Computed values

rev-vdW-DF2 predicts that atomic H adsorbed on Al/Ni-terminated NiAl(110) precovered with 7.5 Al(CH3) per nm² (0.94 nm² of surface per periodic cell) has a net Bader charge on the adsorbate of -0.33 e, a work function change on adsorption of -0.02 eV and a highest harmonic wavenumber of the adsorbate of 1118 cm-1.

r2SCAN+rVV10 predicts that atomic Br adsorbed on β-Si3N4(0001) with 6.0 NH2 and 6.0 NH per nm² (coverage 0.67 per nm²) (remark: a self-trapped state could be lower; the gap nearly closes, so it's sensitive to the cell and method) has a net Bader charge on the adsorbate of -0.71 e, a vacuum level shift on adsorption of 1.63 eV and a magnitude of the adsorbate's Hirshfeld spin moment of 0.08 μB.

r2SCAN+rVV10 gives H₂O adsorbed on low-cristobalite SiO₂(101) with a surface Si–CH₃ density of 4.9 nm⁻² (molecularly adsorbed at 0.61 per nm²) a net Bader charge on the adsorbate of -0.01 e and a vacuum level shift on adsorption of 0.29 eV.

r2SCAN+rVV10 predicts that N2 adsorbed on hydroxylated wurtzite ZnO(10-10), with 3.0 terminal OH, 3.0 bridging OH and 3.0 H2O per nm² (coverage 0.75 per nm², intact) has a net Bader charge on the adsorbate of -0.01 e and a vacuum level shift on adsorption of -0.01 eV.

rev-vdW-DF2 gives WH/W(110) a net Bader charge on the adsorbate of -0.35 e, a work function change on adsorption (one adsorbate per 1.14 nm²) of -0.40 eV and a highest harmonic wavenumber of the adsorbate of 1366 cm-1.

rev-vdW-DF2 gives CH₃NC(ads) on TiSi₂(021) (C49 structure, Si termination, a < c < b) a net Bader charge on the adsorbate of -1.79 e, a work function change on adsorption (one adsorbate per 1.36 nm²) of -0.37 eV and a highest harmonic wavenumber of the adsorbate of 3015 cm-1.

r2SCAN+rVV10 predicts that adsorbed TiCl₄ on the distorted bare c-TaN(100) surface (molecularly adsorbed at 0.65 per nm²) (remark: the thin slab distorts; the surface is metastable, as it has a lower form) has a net Bader charge on the adsorbate of -1.10 e and a work function change on adsorption of 0.52 eV.

rev-vdW-DF2 predicts that N₂H₄ adsorbed on Mo(110) already carrying 10.7 O adatoms per square nanometre (1.12 nm² of surface per periodic cell) (remark: the layer has a lower arrangement that the search missed) has a net Bader charge on the adsorbate of 0.26 e, a work function change on adsorption of -1.23 eV and a highest harmonic wavenumber of the adsorbate of 3388 cm-1.